Computed values

compound	theory	remark	thermochemical threshold at 0 K [eV]
the gas-phase dissociative ionization e⁻ + Pd(MeCp)(allyl) → Pd(allyl) + MeCp⁺ + 2 e⁻	r²SCAN-D4//ωB97X-D3(BJ)	not checked against measurements; a ground state's spin is unsure	11.01